carbon vacancy near the interface of SiO2 with the two polar faces of 4H-SiC in model 3, interface 2: SiO2 on the (000-1) C-polar face of 4H-SiC, site 5.8 Å into the 4H-SiC, 4 Si neighbours / HISS (remark: one site in one model; shallow levels aren't counted) / stable charge with the Fermi level at the VBM of 4H-SiC: 2 e / stable charge with the Fermi level at the CBM of 4H-SiC: -2 e
SiO2 on Si0.5Ge0.5(001) strained to Si, Si atom (bonded to 2 Si at 2.33 to 2.34 Å and 1 Ge at 2.38 Å; 0.0 Å from the defect's centre; 0.7 Å into the Si0.5Ge0.5 from the interface) at a Si dangling bond (backed by two Si and one Ge, a model of the Pb1 centre) (charge -1; 0.7 Å into the Si0.5Ge0.5 from the interface) in a stack / PBEsol ΔSCF on HSE06 geometries (remark: atoms' shifts narrowly missed their lab check; one small model of the interface; the alloy is an ordered stand-in; the frozen core made Si's shifts 12% too large in test molecules) / core-level Si 2p binding-energy shift (relative to the mean line inside the Si0.5Ge0.5 without the defect): -1.40 eV / initial-state part of the Si 2p shift (relative to the mean line inside the Si0.5Ge0.5 without the defect): -1.53 eV / final-state (screening) part of the Si 2p shift (relative to the mean line inside the Si0.5Ge0.5 without the defect): 0.13 eV
In-Ga-Zn oxide (amorphous, 5:1:3 metal atomic ratio), O atom (bonded to 2 In and 1 Ga at 1.87 to 2.16 Å), quenched, defect-free, sample ID 6 / r²SCAN with semicore states (remark: such values missed their lab check; a learned potential made the glass) / quadrupole coupling C_Q of ¹⁷O: 5.50 MHz
N vacancy with added H near the interface of Si3N4 on the polar faces of GaN, Si3N4/GaN interface 2, nitrogen-polar (000-1) orientation of the GaN, 6.0 Å into the GaN / HISS (remark: one site in one model; a metastable level in HSE06; the passivant doesn't stay bonded at the defect; the same calculation in HSE06 missed its lab check) / transition level above valence band of GaN (+2/+1): 2.90 eV
GaAs, As-site S adjacent to H in an interstitial position (S_As–H_i), charge +1, spin 1/2, about C3v symmetry, nucleus: Ga with 4 As at 2.44 to 2.45 Å, 6.78 Å from the atom with the most spin, mean of 3 alike / r²SCAN on HSE06 geometries (remark: this charge is never the stable one) / net spin on the atom (in its Voronoi cell): 0.015 electrons
hydroxylated α-Al2O3(0001), with 15.3 bridging OH per nm², band of the bend of OH bonded to two Al (the 4th highest in wavenumber of 4 such; one mode per cell) at the reacting site after the step O-H* + Si(nPr)Cl3 → O-Si(nPr)Cl2* + HCl, 1.4 nm² cell / PBEsol (remark: such values missed their lab check in r2SCAN+rVV10; the product may have lower forms; less sure, as it couples to atoms that were held) / harmonic wavenumber: 794 cm-1
amorphous HfO2 with 6.7 OH/nm² after adsorption of 6.7 HCl/nm², surface unit cell of 1.20 nm² / r²SCAN+rVV10 (remark: a rebuilt layer, which a real surface needn't reach; one patch of a glass that a learned potential made) / number of broken back bonds in the cell: 5
RhAl/Hf0.5Zr0.5O2/RhAl capacitor (polar Pca2_1 (001) film, (110) electrodes, short-circuited), 8-cation-plane slab with ordered cations, RhAl in the CsCl structure epitaxially strained to the slab, atomically abrupt contacts, no domain walls, zero of polarization at cubic fluorite / RPBE on r²SCAN+rVV10 geometries (remark: not checked against measurements) / out-of-plane electric field in the film (negative if it opposes the polarization): 3.8 MV/cm
NiSi in Pnma, cleavage on the (110) plane, MnP-type structure, axes b < a < c, a corrugated cut whose sides interlock by 0.40 Å, with Si outermost on both sides / r²SCAN+rVV10 on r²SCAN geometries (remark: not checked against measurements) / relaxed work of separation (both faces together, in the 1×1 cell): 4.34 J/m²
SiF4 adsorbed on fluorinated rutile SnO2(110), with 4.7 terminal F and 4.7 bridging F per nm², coverage 0.78 per nm², intact / HSE06-D3//r²SCAN+rVV10 (remark: not checked against measurements; depends on the slab's thickness) / adsorption energy (negative if bound): -0.34 eV
RuCp2 adsorbed on Ge(111), with one H on each top Ge atom, undissociated, 0.80 molecules/nm² / RPBE-D3//r²SCAN+rVV10 (remark: not checked against measurements) / adsorption energy (negative if bound): -0.44 eV
alpha-quartz GeO2, Ge-site Al adjacent to O-site F (Al_Ge–F_O), charge +1, spin 1/2, about C1 symmetry, nucleus: Ge with 4 O at 1.73 to 1.75 Å, 4.03 Å from the atom with the most spin / r²SCAN on HSE06 geometries (remark: HSE06, which gave the structure, may spread the hole too far; the isotropic part lacks core polarization) / isotropic ⁷³Ge hyperfine coupling a: 4.63 MHz / axial ⁷³Ge hyperfine coupling b (A∥ = a + 2b): -0.08 MHz
reaction SiH2I2* → SiH2I* + I* on Si-terminated NbSi2(10-12) precovered with 7.8 CH3O per nm², 1.53 nm² surface supercell / RPBE//rev-vdW-DF2 (remark: the saddle has no imaginary mode on a rigid slab; the surface itself rearranges; the layer rearranges into a higher form than its reference, and a lower one may exist; any barrier to entering the layer is left out) / energy of the transition state relative to the gas-phase reactant: 5.11 eV
oxygen-vacancy–nitrogen complex near the amorphous HfO2/amorphous SiO2 interface (model no. 2), 0.3 angstroms inside the HfO2 (amorphous) from interface 1 / r2SCAN (remark: one site in one model; a lower structure may be missing; not checked against measurements) / passivation reaction energy (negative if exothermic) exchanging atoms with N2 molecules (Fermi level at mid-gap of amorphous HfO2): -0.36 eV / passivation reaction energy (negative if exothermic) from NH3, releasing 3/2 H2 (Fermi level at mid-gap of amorphous HfO2): 0.63 eV
cubic Rh in Fm-3m, dissolved Ca / RPBE on r²SCAN geometries (remark: the same calculation in r2SCAN missed its lab check on differences between solutes) / equilibrium activation energy of diffusion by vacancies, from its most stable site: 2.91 eV
otherwise H-covered Si(001)-2×1, band of the rock of GeH3 bonded to Si (mixed with the rock of GeH3 bonded to Ge; motion of the slab's own bonds; 2 modes per cell) at the reacting site after the step Ge2H6(g) → GeH3* + GeH3* (at the two atoms of one dimer (bare Si and bare Ge)), 2.4 nm² cell / PBEsol (remark: the product may have lower forms) / harmonic wavenumber (intensity-weighted mean): 451 cm-1